DFT results

Within harmonic transition-state theory on optB88-vdW//rev-vdW-DF2, adsorbed CH3C(CH2)OH → adsorbed CH3C(CH)OH + adsorbed H on η2-CuAl(001) with Al/Cu termination, lattice axes labelled so that b < c < a (remark: the same calculation in rev-vdW-DF2 missed its lab check on barriers) is found to have a log10 k_fwd (s⁻¹) at 200 °C of -1.4, a log10 k_fwd (s⁻¹) at 300 °C of 1.3, a log10 k_fwd (s⁻¹) at 400 °C of 3.2, a log10 of the reverse rate constant in s⁻¹ at 300 °C, per site at unit coverages of 4.4 and a base-10 logarithm of the reactive sticking coefficient at 300 °C of -0.8.
the reaction Ru(acac)2(CO)2* → Ru(acac)2(CO)* + CO* on Ru(0001) precovered with 7.5 O per nm² (1.59 nm² cell, acac: acetylacetonate) was studied in harmonic transition-state theory on RPBE//rev-vdW-DF2 (remark: may be too fast, as any rise to the separated fragments isn't counted; the reactant is unbound in this method, so this means little), where its log10 k_fwd (s⁻¹) at 200 °C equals 8.2, its log10 k_fwd (s⁻¹) at 300 °C equals 9.0 and its log10 k_fwd (s⁻¹) at 400 °C equals 9.6.
Within harmonic transition-state theory on r²SCAN+rVV10//rev-vdW-DF2, the elementary reaction AlH3I(ads) + ZrI3(ads) → ZrHI3(ads) + AlH2I(ads) on the Al-terminated (110) surface of ZrAl3 (D0_23) (remark: the same calculation in rev-vdW-DF2 missed its lab check on barriers) is found to have a log10 of the site-normalized forward rate constant in s⁻¹ at unit coverages, 200 °C of 11.2, a log10 of the site-normalized forward rate constant in s⁻¹ at unit coverages, 300 °C of 11.5, a log10 of the site-normalized forward rate constant in s⁻¹ at unit coverages, 400 °C of 11.8 and a log10 of the reverse rate constant in s⁻¹ at 300 °C, per site at unit coverages of 5.7.
Within harmonic transition-state theory on rev-vdW-DF2, the reaction Co(CO)4* → Co(CO)3* + CO* on Al/Co-terminated CoAl(110) precovered with 4.4 H per nm² (0.91 nm² cell) (remark: this method missed its lab check on clean surfaces' barriers; it may split as it lands; may be too fast, as any rise to the separated fragments isn't counted) is found to have a log10 k_fwd (s⁻¹) at 200 °C of 12.3, a log10 k_fwd (s⁻¹) at 300 °C of 12.4 and a log10 k_fwd (s⁻¹) at 400 °C of 12.4.
the reaction Ni(tmeda)Cl2* + Al(CH3)2Cl* → Ni(tmeda)Cl* + Al(CH3)2Cl2* on Al-terminated NiAl(100) (tmeda: tetramethylethylenediamine) was studied in harmonic transition-state theory on r²SCAN+rVV10//rev-vdW-DF2 (remark: the same calculation in rev-vdW-DF2 missed its lab check on barriers; the barrier may be far too high, as the path may not begin at the reactant's lowest pose), where its log10 of the site-normalized forward rate constant in s⁻¹ at unit coverages, 200 °C equals -1.8, its log10 of the site-normalized forward rate constant in s⁻¹ at unit coverages, 300 °C equals 0.9, its log10 of the site-normalized forward rate constant in s⁻¹ at unit coverages, 400 °C equals 2.8 and its log10 of the reverse rate constant in s⁻¹ at 300 °C, per site at unit coverages equals 2.8.
the surface step SiCl3CH3* → CH3* + SiCl3* on silicon/titanium-terminated C54-TiSi2(131), cell axes a < b < c was studied in harmonic transition-state theory on RPBE//rev-vdW-DF2 (remark: the path may rise further; only an estimate, as no saddle converged; further bonds break past the saddle), where its log10 k_fwd (s⁻¹) at 200 °C equals 2.1, its log10 k_fwd (s⁻¹) at 300 °C equals 3.7, its log10 k_fwd (s⁻¹) at 400 °C equals 4.9, its log10 of the reverse rate constant in s⁻¹ at 300 °C, per site at unit coverages equals -1.4 and its base-10 logarithm of the reactive sticking coefficient at 300 °C equals -13.2.
Ti(CH3)Cl3* + SiH3* -> Ti(CH3)Cl2* + SiH3Cl* on Si/Ti-terminated Ti5Si3 (0001) was studied in harmonic transition-state theory on r²SCAN+rVV10//rev-vdW-DF2 (remark: the same calculation in rev-vdW-DF2 missed its lab check on barriers; run without spin, with rev-vdW-DF2's change with spin added; the program warned about an electronic state; a lower minimum lies just before the saddle; no saddle was found on the path), where its log10 of the site-normalized forward rate constant in s⁻¹ at unit coverages, 200 °C equals 1.8, its log10 of the site-normalized forward rate constant in s⁻¹ at unit coverages, 300 °C equals 4.0 and its log10 of the site-normalized forward rate constant in s⁻¹ at unit coverages, 400 °C equals 5.6.
Within harmonic transition-state theory on RPBE//rev-vdW-DF2, the reaction Ir(MeCp)(cod)* + H* → Ir(cod)* + MeCpH* on Ir(100) (MeCpH: 1-methylcyclopentadiene, cod: 1,5-cyclooctadiene) (remark: the path may rise further; only an estimate, as no saddle converged) is found to have a log10 of the site-normalized forward rate constant in s⁻¹ at unit coverages, 200 °C of 10.2, a log10 of the site-normalized forward rate constant in s⁻¹ at unit coverages, 300 °C of 10.5, a log10 of the site-normalized forward rate constant in s⁻¹ at unit coverages, 400 °C of 10.6 and a log10 of the reverse rate constant in s⁻¹ at 300 °C, per site at unit coverages of -11.2.